DFT results

* a-In-Ga-O (cation ratio In:Ga = 1:5), Ga atom (neighbours O at 1.84, 1.85, 1.87 and 1.89 Å; nearest metal Ga at 3.17 Å; 3.3 Å from the defect) at interstitial H (charge +1; as a hydroxyl; nearest metals Ga at 2.4 Å, Ga at 2.5 Å, Ga at 2.6 Å, Ga at 2.8 Å and Ga at 3.1 Å): r2SCAN (remark: not checked against measurements; a learned potential made the glass; includes a lasting rearrangement of the glass; without the cell's charged background, about 0.2 eV higher per unit of positive charge; with the core hole its sign may differ) initial-state Ga 1s binding-energy shift (relative to its element's mean in the defect-free film) 0.01 eV, initial-state Ga 1s binding-energy shift (relative to the same atom without the defect) -0.33 eV